Calculations on α-Zn3(PO4)2 (evaluated at temperature T = 300 K) with DFT-r2SCAN yield a cubic forces at classical thermal displacements percent of harmonic of 15, a four phonon percent of heat carrying phonons scattering of 25 and a tunnelling percent of conductivity of 14. Calculations on RbCr(C2O4)2·2H2O (No. 12) with r²SCAN+U yield an isochoric specific heat at 298 K of 0.774 J/(g K). Calculations on TbSF (P4/nmm) with DFT-r2SCAN yield a rms displacement at 298 K (Tb, c) of 0.073 Å, a rms displacement at 298 K (Tb, perpendicular to c) of 0.066 Å, a rms displacement at 298 K (S, c) of 0.075 Å, a rms displacement at 298 K (S, perpendicular to c) of 0.072 Å, a rms displacement at 298 K (F, c) of 0.083 Å and a rms displacement at 298 K (F, perpendicular to c) of 0.089 Å. Calculations on electrons as charge carriers in MgInF5 (No. 15) with r²SCAN + SOC yield a Seebeck coefficient at 600 K (doping 1e+18 per cm³) of -513 μV/K, a Seebeck coefficient at 600 K (doping 1e+19 per cm³) of -317 μV/K and a Seebeck coefficient at 600 K (doping 1e+20 per cm³) of -139 μV/K.